polar orthorhombic (Pca21) Hf0.5Zr0.5O2 with Y on 6.25% of the cation sites and Ta on 6.25% of the cation sites (relaxed lattice parameters and positions (zero stress), one Hf14Zr14Y2Ta2O64 SQS, no configurational averaging) was studied in r2SCAN+rVV10, where its effective coordination of Ta atoms equals 6.6, its mean bond length around Ta equals 2.045 Å, its effective coordination of O atoms equals 3.4 and its mean bond length around O equals 2.135 Å.